Measurements on MgSnO3 (R-3) find a = 5.25, c = 14.09 Å (ilmenite, X-ray diffraction).
Task: estimate the DFT (PBE) result for ilmenite-type MgSnO3 (R-3).
Answer: lattice constant a 5.329 Å, c lattice constant 14.29 Å, volumetric mass density 5.417 g/cm³, ⟨d_NN⟩ 2.063 Å and mean nearest-neighbour (NN) distance of tin for a coordination number of 6 2.108 Å

Task: estimate the vdW-DF-C09 result for YSc2N3 (P4/mmm) (remark: doubtful: it includes the strain energy of another functional's geometry).
Answer: formation energy -2.30 eV/atom

Q: What does PBE+D4 give for a (11-20)-oriented slab of AuCd (roughly 8 Å in thickness, outermost Cd sites occupied by Li) (remark: doubtful)?
A: The density of electronic states g(E) within roughly 0.2 eV on either side of the Fermi level is 0.352 states/eV per atom.

Q: What does rev-vdW-DF2 give for SnGeSSe (P21/m, no. 11)?
A: The average volume per atom is 24.2 Å³/atom.

Task: estimate the DFT-LDA result for In2Ga2SbP3 (Cmm2, no. 35).
Answer: formation energy -0.19 eV/atom

As measured, RuO2 (P42/mnm) has a work function of 4.9 eV.
Q: What does vdW-DF-C09 give for a (001)-oriented surface of RuO2 (ruthenium(IV) oxide) (P42/mnm, no. 136) (6.2 Å thick)?
A: The E_vac − E_F is 4.43 eV.

Q: What does DFT (PBE) give for a (100)-oriented surface of Ir3Rh (I4/mmm, no. 139) (3.8 Å thick)?
A: The E_vac − E_F is 5.62 eV.

In experiments on AlPO4 (phase not stated), the formation enthalpy is -1733.8 kJ/mol, or -2.9949 eV/atom (single crystal, 298 K).
Q: What does PBE+D3(BJ) give for AlPO4 (P21)?
A: The formation energy is -2.57 eV/atom.

Q: What does SevenNet-l3i5 (machine-learned potential) give for In2GaTe2Se (P3m1, no. 156)?
A: The formation energy is -0.32 eV/atom.

In experiments on bulk Ag (Fm-3m), the band gap is 0 eV (a metal, no gap).
Task: estimate the DFT (PBEsol) result for a (0001)-oriented surface of hcp silver (P63/mmc, no. 194) (21.1 Å thick).
Answer: calculated electronic band gap 0.00 eV

Task: estimate the LDA (VWN) result for a (010)-oriented surface of TiSi (titanium monosilicide) (Cmmm, no. 65) (10.3 Å thick) (remark: doubtful: it includes the strain energy of another functional's geometry).
Answer: γ_surf 1.55 J m⁻²

Q: What does Stillinger-Weber (force field) give for CdZn4S4Se (R3m) (remark: without LO-TO splitting)?
A: The highest phonon wavenumber at q = 0 (without LO–TO splitting) is 458 cm⁻¹.

Q: What does DFT-LDA give for Sc4Ir7Si6 (Im-3m, no. 229)?
A: The density of electronic states g(E) within roughly 0.4 eV on either side of the Fermi level is 0.445 states/eV per atom.

Q: What does SevenNet-0 (machine-learned potential) give for a neutral S-on-Se antisite in Pb3S2Se (P-3m1, no. 164) (vs. pure elements, 36 atoms/cell)?
A: The formation enthalpy is 0.07 eV.

Q: What does r2SCAN meta-GGA give for a neutral In vacancy (next to 6 Au, 1 Hf, 2 In and 3 Zr) in HfZr3Au6In6 (Fmm2) (32-atom cell, from the pure elements) (remark: doubtful: it includes the strain energy of another functional's geometry)?
A: The formation enthalpy is 1.71 eV.

Q: What does DFT (PBEsol) give for a (11-20)-oriented surface of Pb3Cd2S3Te2 (R3m, no. 160) (6.3 Å thick)?
A: The ⟨d_NN⟩ is 2.689 Å, the height difference between the highest and lowest nuclei in the film is 4.580 Å and the minimum nearest-neighbour distance is 2.419 Å.

Q: What does revPBE give for the (110) surface of B2 RuAl (Pm-3m) (10.5 Å film) (remark: doubtful: it includes the strain energy of another functional's geometry)?
A: The γ_surf is 2.08 J m⁻².

Task: estimate the DFT (PBEsol) result for Sr2ZrTiO6 (P4mm, no. 99).
Answer: calculated electronic band gap 2.52 eV

Task: estimate the DFT (PBEsol) result for Ti2N2O (Cmc21, no. 36).
Answer: average electron effective mass 0.91 m₀

Task: estimate the PW91 result for IrPt (P4/mmm, no. 123).
Answer: average volume per atom 15.2 Å³/atom

Q: What does DFT (PBE) give for a (11-20)-oriented surface of GaAlN2 (R-3m, no. 166) (7.4 Å thick)?
A: The γ_surf is 2.34 J m⁻².

Q: What does HSE06@PBE give for BiSeCl (bismuth selenochloride) (Pnma, no. 62)?
A: The calculated maximum gap around the Fermi energy is 2.193 eV and the calculated highest occupied to lowest unoccupied eigenvalue gap is 2.193 eV.

Task: estimate the r2SCAN meta-GGA result for a neutral B vacancy defect (site 1 of 2) in rhombohedral molybdenum diboride (24 atoms per supercell).
Answer: mean outward relaxation of the nearest neighbours around the defect 0.099 Å and maximum host-atom displacement 0.102 Å

Task: estimate the PET-OMAD-S (machine-learned potential) result for HfZr2N3 (P-3m1, no. 164).
Answer: Hill shear modulus 141.2 GPa, modulus of elasticity (Hill average) 356.6 GPa, C11 427.1 GPa, C12 140.4 GPa, C13 185.2 GPa and C33 380.4 GPa